Calculated properties

hexagonal boron nitride, B(N)–B(N) pair, at the measured lattice, charge -1, spin 1/2, about Cs symmetry, nucleus: B with 4 B at 1.56 to 1.82 Å, part of the defect and with the most spin, mean of 2 alike
functional: r2SCAN on HSE06 geometries
nuclear quadrupole coupling constant of ¹¹B: -2.69 MHz
site spin magnetisation (Voronoi-cell integration): 0.194 electrons